Calculated properties

Compound & Symmetry & System & Method & Result \\
\hline
L12 YPt$_{3}$ & Pm$\bar{3}$m & - & GGA-PBEsol & wavenumber of the lowest-lying optical phonon at the Brillouin zone centre (negative if imaginary) 124.2 cm⁻¹ \\
hcp Cu & P6$_{3}$/mmc & - & LDA & wavenumber of the lowest-lying optical phonon at the Brillouin zone centre (negative if imaginary) 117.9 cm⁻¹ \\
Ti$_{3}$W$_{5}$ & Im$\bar{3}$m & - & HSE & wavenumber of the lowest-lying optical phonon at the Brillouin zone centre (negative if imaginary) 104.6 cm⁻¹ \\
AmBr$_{2}$ & P2$_{1}$/c & - & GGA-PBEsol & wavenumber of the lowest-lying optical phonon at the Brillouin zone centre (negative if imaginary) 37.17 cm⁻¹ \\
GeCrF$_{6}$ & R$\bar{3}$ & - & GGA-PBEsol & wavenumber of the lowest-lying optical phonon at the Brillouin zone centre (negative if imaginary) 67.46 cm⁻¹ \\
BaHfPb$_{2}$O$_{6}$ & F$\bar{4}$3m & - & MACE-MPA-0 (machine-learned potential) & wavenumber of the lowest-lying optical phonon at the Brillouin zone centre (negative if imaginary) -156.3 cm⁻¹ \\
Ba$_{3}$La$_{6}$Fe$_{2}$Co & P$\bar{3}$1m & - & GGA-PBEsol & wavenumber of the lowest-lying optical phonon at the Brillouin zone centre (negative if imaginary) -62.43 cm⁻¹ \\
Cd2Ge2PAs3 & C2 & - & SevenNet-l3i5 (machine-learned potential) & wavenumber of the lowest-lying optical phonon at the Brillouin zone centre (negative if imaginary) 41.33 cm⁻¹ \\
Au$_{2}$CuGa & P4/mmm & - & GGA-PBEsol & wavenumber of the lowest-lying optical phonon at the Brillouin zone centre (negative if imaginary) 38.82 cm⁻¹ \\
Co3Fe & P63/mmc & - & PET-OMat-S (machine-learned potential) & wavenumber of the lowest-lying optical phonon at the Brillouin zone centre (negative if imaginary) 115.5 cm⁻¹ \\
HfPdNiAl & F$\bar{4}$3m & - & MACE-MPA-0 (machine-learned potential) & wavenumber of the lowest-lying optical phonon at the Brillouin zone centre (negative if imaginary) 90.45 cm⁻¹ \\
La$_{3}$InTe$_{6}$ & R3m & - & PET-OMAD-S+D3(BJ) (machine-learned potential) & wavenumber of the lowest-lying optical phonon at the Brillouin zone centre (negative if imaginary) 12.21 cm⁻¹ \\
Ta$_{2}$Nb$_{4}$FeIr & Pm & - & MACE-MPA-0 (machine-learned potential) & wavenumber of the lowest-lying optical phonon at the Brillouin zone centre (negative if imaginary) 72.14 cm⁻¹ \\
CaRhPdGe$_{2}$ & I$\bar{4}$m2 & - & GGA-PBEsol & wavenumber of the lowest-lying optical phonon at the Brillouin zone centre (negative if imaginary) 124.3 cm⁻¹ \\
BaRh$_{2}$O$_{6}$ & P$\bar{3}$1m & - & SevenNet-0 (machine-learned potential) & wavenumber of the lowest-lying optical phonon at the Brillouin zone centre (negative if imaginary) 80.70 cm⁻¹ \\
TiCrN & P4/nmm & - & SevenNet-l3i5 (machine-learned potential) & wavenumber of the lowest-lying optical phonon at the Brillouin zone centre (negative if imaginary) -74.55 cm⁻¹ \\
Ba3La3InO9 & R3 & - & SevenNet-l3i5 (machine-learned potential) & wavenumber of the lowest-lying optical phonon at the Brillouin zone centre (negative if imaginary) 51.49 cm⁻¹ \\
Sr$_{2}$AuP & R3m & - & WC & wavenumber of the lowest-lying optical phonon at the Brillouin zone centre (negative if imaginary) 65.02 cm⁻¹ \\
Hf$_{5}$Ni$_{3}$ & P4/mmm & - & SevenNet-0 (machine-learned potential) & wavenumber of the lowest-lying optical phonon at the Brillouin zone centre (negative if imaginary) 30.02 cm⁻¹ \\
Ti3MoB4 & R-3m & - & PET-OMat-S (machine-learned potential) & wavenumber of the lowest-lying optical phonon at the Brillouin zone centre (negative if imaginary) 146.4 cm⁻¹ \\
ordered SnHg$_{3}$Se$_{3}$Te$_{0.5}$S$_{0.5}$ & Imm2 & - & PET-OMat-S (machine-learned potential) & wavenumber of the lowest-lying optical phonon at the Brillouin zone centre (negative if imaginary) -57.97 cm⁻¹ \\
Ti$_{3}$V$_{3}$MoMn & R$\bar{3}$ & - & MACE-MPA-0 (machine-learned potential) & wavenumber of the lowest-lying optical phonon at the Brillouin zone centre (negative if imaginary) 99.95 cm⁻¹ \\
ZrTi2Nb6 & C2/m & - & GGA-PBEsol & wavenumber of the lowest-lying optical phonon at the Brillouin zone centre (negative if imaginary) 94.84 cm⁻¹ \\
LiAg$_{3}$HfTe$_{4}$ & P$\bar{4}$3m & - & GGA-PBEsol & wavenumber of the lowest-lying optical phonon at the Brillouin zone centre (negative if imaginary) 35.84 cm⁻¹; mean high-frequency relative permittivity 7.409; orientationally averaged refractive index in the long-wavelength limit 2.722; birefringence (n$_{e}$ − n$_{o}$) 0.000 \\
YWF$_{6}$ & Fm$\bar{3}$m & - & PET-MAD-S 1.6 (machine-learned potential) & wavenumber of the lowest-lying optical phonon at the Brillouin zone centre (negative if imaginary) 83.28 cm⁻¹ \\
AgAuBr$_{4}$ & C2/m & - & rev-vdW-DF2 & wavenumber of the lowest-lying optical phonon at the Brillouin zone centre (negative if imaginary) 15.82 cm⁻¹; onset energy of strong light absorption (abs. coeff. 10/μm) 0.622 eV; R at 589 nm 22.02 %; refractive index at a wavelength of 589 nm 1.737; extinction coefficient at 589 nm 1.191; refractive index at a wavelength of 193 nm 1.775 \\
CaLi$_{2}$Ga & Fm$\bar{3}$m & - & HSE & wavenumber of the lowest-lying optical phonon at the Brillouin zone centre (negative if imaginary) 130.6 cm⁻¹ \\
ordered Hg$_{0.75}$Zn$_{0.25}$Se$_{0.75}$Te$_{0.25}$ & Pmm2 & - & MACE-MPA-0 (machine-learned potential) & wavenumber of the lowest-lying optical phonon at the Brillouin zone centre (negative if imaginary) 15.73 cm⁻¹ \\
C$_{4}$H$_{6}$I$_{2}$N$_{2}$Zn & Cmcm & at 2 GPa & HSE06+D3(BJ) & wavenumber of the lowest-lying optical phonon at the Brillouin zone centre (negative if imaginary) -236.2 cm⁻¹ \\
Sc2PbZrO6 & R3 & - & SevenNet-l3i5+D3(BJ) (machine-learned potential) & wavenumber of the lowest-lying optical phonon at the Brillouin zone centre (negative if imaginary) 85.97 cm⁻¹ \\
NaClF$_{6}$ & R$\bar{3}$m & - & SevenNet-0 (machine-learned potential) & wavenumber of the lowest-lying optical phonon at the Brillouin zone centre (negative if imaginary) -92.20 cm⁻¹ \\
ordered Zn$_{0.25}$Cd$_{0.5}$Hg$_{0.25}$S & I$\bar{4}$2m & - & PET-OMat-S (machine-learned potential) & wavenumber of the lowest-lying optical phonon at the Brillouin zone centre (negative if imaginary) 45.62 cm⁻¹ \\